Calculated properties

Within WC, the Au_Ru defect (next to 4 Co, 4 Nb and 4 Ru) in Nb-Ru-Co compound Nb2Ru3Co3 (#115) (with 16.7% gold) is found to have an average DOS within approximately ±0.4 eV of the Fermi level of 0.989 states/eV per atom.
Within PBEsol, Nb4CN3 (#164) is found to have an average DOS within approximately ±0.4 eV of the Fermi level of 0.296 states/eV per atom.
Within PBE, Al substituting for Pt in CoPtNi (P3m1) (1 in 9) is found to have an average DOS within approximately ±0.4 eV of the Fermi level of 1.199 states/eV per atom, a spin polarization near the Fermi level of -63.91 %, a M_tot per cell of 23.68 μ_B and a maximum local spin moment of 1.871 μ_B.
cadmium copper sulfide (CdCu3S4) (#156) was studied in LDA, where its average DOS within approximately ±0.4 eV of the Fermi level equals 0.618 states/eV per atom.